Relaxed structures from a DFT study of the reaction Al(N(CH3)2)* → Al* + N(CH3)2* on Al/Rh-terminated RhAl(110) precovered with 15.8 Al per nm²

They can include metastable forms and reference structures, such as a clean host or a free molecule. Learned potentials proposed many of the starting structures, and made any amorphous part.

A slab (Al48Rh32), relaxed in rev-vdW-DF2 with the first 32 atoms held:
80
Lattice="10.3569 0 0 -3.4523 9.7646 0 0 0 27.5" pbc="T T F"
Rh 0.863 1.221 6
Al 3.452 1.221 6
Rh 6.042 1.221 6
Al 8.631 1.221 6
Al 0 3.662 6
Rh 2.589 3.662 6
Al 5.178 3.662 6
Rh 7.768 3.662 6
Rh -0.863 6.103 6
Al 1.726 6.103 6
Rh 4.315 6.103 6
Al 6.905 6.103 6
Al -1.726 8.544 6
Rh 0.863 8.544 6
Al 3.452 8.544 6
Rh 6.042 8.544 6
Al 0 0 8.114
Rh 2.589 0 8.114
Al 5.178 0 8.114
Rh 7.768 0 8.114
Rh -0.863 2.441 8.114
Al 1.726 2.441 8.114
Rh 4.315 2.441 8.114
Al 6.905 2.441 8.114
Al -1.726 4.882 8.114
Rh 0.863 4.882 8.114
Al 3.452 4.882 8.114
Rh 6.042 4.882 8.114
Rh -2.589 7.324 8.114
Al 0 7.324 8.114
Rh 2.589 7.324 8.114
Al 5.179 7.324 8.114
Rh 0.853 1.223 10.193
Al 3.465 1.233 10.23
Rh 6.048 1.221 10.228
Al -0.01 3.65 10.224
Rh 2.603 3.657 10.198
Rh 7.757 3.663 10.225
Rh -0.873 6.106 10.193
Al 1.738 6.115 10.23
Rh 4.322 6.103 10.228
Al -1.736 8.533 10.225
Rh 0.877 8.54 10.198
Rh 6.031 8.545 10.225
Al 8.625 1.219 10.269
Al 5.182 3.663 10.277
Al 6.898 6.101 10.269
Al 3.456 8.546 10.277
Al 0 0.021 12.309
Al 1.725 2.438 12.305
Al 6.899 2.449 12.335
Al -1.726 4.903 12.308
Rh 0.862 4.88 12.281
Al 3.455 4.858 12.312
Al -0.001 7.32 12.305
Al 5.173 7.331 12.335
Al 1.729 9.74 12.313
Rh -0.864 9.763 12.281
Rh -0.847 2.449 12.405
Rh 4.299 2.428 12.433
Rh -2.573 7.331 12.405
Rh 2.573 7.31 12.433
Rh 7.768 0.007 12.459
Rh 6.042 4.889 12.459
Al 3.582 0.84 14.493
Al -0.112 3.947 14.468
Al 1.855 5.723 14.493
Al -1.838 8.829 14.468
Al 6.449 0.242 14.841
Al 0.695 1.508 14.82
Al 8.345 2.109 14.771
Al 5.479 2.659 14.837
Al 2.781 3.277 14.82
Al 7.376 4.53 14.823
Al 4.723 5.124 14.841
Al -1.031 6.39 14.82
Al 6.619 6.992 14.771
Al 3.753 7.541 14.837
Al 1.055 8.159 14.82
Al 5.65 9.413 14.824
